Computed values

At the detailed balance with unit sticking on rev-vdW-DF2 level, CH<sub>2</sub>CCHCCH/Mo(321) (remark: this method missed its lab check on binding energies) shows a log10 of the desorption rate constant in s⁻¹ (200 °C) of -43.4, a log10 of the desorption rate constant in s⁻¹ (300 °C) of -32.4 and a log10 of the desorption rate constant in s⁻¹ (400 °C) of -24.7.